| crystal | space group | case | theory | remark | result | measured |
|---|---|---|---|---|---|---|
| quadruple perovskite CaPd3V4O12 | - | - | DFT-r2SCAN | - | magnetic moment 0.20 μB per atom | - |
| Hf2WRe3 intermetallic | No. 194 | - | DFT-r2SCAN | - | atomic volume 17.4 A^3/atom | - |
| Ti2SeS2 | No. 71 | - | DFT-r2SCAN | the magnetic order is undecided | largest local moment 0.24 μB; saturation magnetization 0.00 T; magnitude of the spin polarisation P at the Fermi energy 0.0 %; ferromagnetic stabilization energy relative to the lowest competing magnetic order -2 meV per magnetic atom | - |
| Sr2RhTaO6 (strontium rhodium tantalum oxide) | No. 87 | - | DFT-HSE06 | - | calculated band-gap energy 3.06 eV | - |
| Ta2MnCo4Ir intermetallic | No. 123 | - | DFT-PBE | - | magnetic moment 0.00 μB per atom | - |
| VMnSb | P-62m | - | DFT-r2SCAN | - | atomic volume 18.8 A^3/atom | - |
| ArCrI3 | No. 194 | - | DFT-PBE | - | largest local moment 2.86 μB; saturation magnetization 0.00 T; ferromagnetic stabilization energy relative to the lowest competing magnetic order -44 meV per magnetic atom | - |
| KLa2CuTe6 (potassium lanthanum copper telluride) | No. 15 | - | r²SCAN+rVV10 | - | magnetic moment 0.00 μB per atom | - |
| Ca3Fe2Ge3O12 garnet | - | - | r²SCAN+U | - | elastic shear modulus 76 GPa; E-modulus 194 GPa | - |
| SrY2Se4 | C2/m | - | HSEsol | - | formation energy -2.22 eV/atom | - |
| MnAuSn intermetallic | No. 216 | - | DFT-PBE | - | calculated band-gap energy 0.00 eV | - |
| orthorhombic TiPd martensite | - | - | DFT-r2SCAN | the magnetic order is undecided | largest local moment 0.70 μB; saturation magnetization 0.00 T; magnitude of the spin polarisation P at the Fermi energy 0.0 %; ferromagnetic stabilization energy relative to the lowest competing magnetic order -2 meV per magnetic atom | - |
| MoSi2-type TaNi2 | - | - | DFT-r2SCAN | - | magnetic moment 0.00 μB per atom | - |
| Mn2RuBr7 (manganese ruthenium bromide) | No. 12 | - | r²SCAN+U+rVV10 | - | crystal density 4.76 g/cm3; decomposition energy (negative if stable) 22 meV/atom | - |
| Lu2Mo3O12 (lutetium molybdenum oxide) | No. 42 | - | r²SCAN+D4 | - | crystal density 5.18 g/cm3; decomposition energy (negative if stable) 91 meV/atom | - |
| CaRh2BeB2 (calcium rhodium beryllium boride) | No. 65 | - | DFT-PBE | - | magnetic moment 0.00 μB per atom | - |
| Cs3Sb7 | Cm | - | HSEsol | - | calculated band-gap energy 1.68 eV | - |
| Hg3Te2Se | P31 | - | r²SCAN+rVV10 | - | magnetic moment 0.00 μB per atom | - |
| Ho2O3 (holmium oxide) | No. 167 | - | optB86b-vdW | 4f moments left out | magnetic moment 0.00 μB per atom | - |
| PrAu4Zn2 intermetallic | No. 139 | - | DFT-r2SCAN | - | atomic volume 18.8 A^3/atom | - |
| Zr3Pt3BeSi2 (zirconium platinum beryllium silicide) | No. 189 | without spin polarization | DFT-r2SCAN | - | crystal density 10.73 g/cm3; E_coh 6.37 eV/atom; DOS at the Fermi level 0.60 per eV per atom | - |
| low-temperature covellite (CuS) | - | - | DFT-r2SCAN | - | formation energy -0.28 eV/atom | CuS (P63/mmc): formation enthalpy = -53.1 kJ/mol (298 K) |
| MgScS2 (magnesium scandium sulfide) | No. 166 | - | DFT-r2SCAN | - | crystal density 3.13 g/cm3; decomposition energy (negative if stable) 84 meV/atom; E_coh 4.72 eV/atom; DOS at the Fermi level 0.42 per eV per atom | - |
| OsVF6 (osmium vanadium fluoride) | No. 148 | - | r²SCAN+U | - | magnetic moment 0.12 μB per atom | - |